Simulation summary

Li2TaNbO6 [R3]; LDA (remark: doubtful: it includes the strain energy of another functional's geometry); formation energy per atom -2.94 eV atom⁻¹
Pb₃S₂Se [P-3m1], (11-20) surface, 4.3 Å thick; PBEsol; ionization potential 4.83 eV